First-principles data

compound & case & theory & remark & nuclear quadrupole coupling constant C_Q of ¹⁷O [MHz] & asymmetry parameter of the nuclear quadrupole interaction \\
\hline
melt-quenched amorphous InGaZnO$_4$ (quench rate 3 K/ps) & O atom (bonded to 1 In, 1 Ga and 2 Zn; 2.79 Å from the defect) at interstitial H (charge -1; as H on metal; nearest metals Zn at 1.7 Å, In at 1.8 Å, In at 2.8 Å, Ga at 3.3 Å and Zn at 3.5 Å) & r²SCAN & such values missed their lab check; a learned potential made the glass; usually not the lowest form at this charge & -2.98 & 0.87 \\